Calculated properties

With SCAN, we obtain for V$_{3}$Fe (No. 223) (remark: doubtful) a mean density of states in a window of roughly ±0.2 eV centred on E$_{F}$ of 0.734 states/eV per atom.

With r²SCAN, we obtain for Ru$_{3}$Al$_{5}$ (No. 12) (at the lattice parameters of Ni$_{3}$Al$_{5}$) a mean density of states in a window of roughly ±0.2 eV centred on E$_{F}$ of 0.469 states/eV per atom.

With r²SCAN, we obtain for ordered Nb$_{2}$W$_{2.5}$Mo$_{0.5}$ (No. 123) a mean density of states in a window of roughly ±0.2 eV centred on E$_{F}$ of 0.494 states/eV per atom.

Calculations on Ba$_{2}$Au$_{5}$Sb$_{2}$As (No. 115) with vdW-DF3-opt2 (remark: doubtful) yield a mean density of states in a window of roughly ±0.2 eV centred on E$_{F}$ of 0.287 states/eV per atom.

Calculations on ZrS (F-43m) with r²SCAN yield a mean density of states in a window of roughly ±0.2 eV centred on E$_{F}$ of 1.058 states/eV per atom, an average band velocity magnitude at E$_{F}$ of 3.607 10⁵ m/s and an energy per atom referenced to the P4/nmm structure of 516.8 meV per atom.

Calculations on BePbSn2As4 (I-4) with LDA yield a mean density of states in a window of roughly ±0.2 eV centred on E$_{F}$ of 0.507 states/eV per atom.

Calculations on In$_{2}$BiTe (No. 123) with GGA-PBEsol yield a mean density of states in a window of roughly ±0.2 eV centred on E$_{F}$ of 0.381 states/eV per atom, an average band velocity magnitude at E$_{F}$ of 9.557 10⁵ m/s, a modulus of rigidity (Hill average) of 22.63 GPa, a modulus of elasticity (Hill average) of 58.92 GPa, a C$_{11}$ of 74.09 GPa and a C$_{12}$ of 57.68 GPa.

With GGA-PBEsol, we obtain for Pd$_{2}$NiPtGe$_{2}$ (No. 115) (at the lattice parameters of Pd$_{2}$CoNiGe$_{2}$) a mean density of states in a window of roughly ±0.2 eV centred on E$_{F}$ of 0.173 states/eV per atom.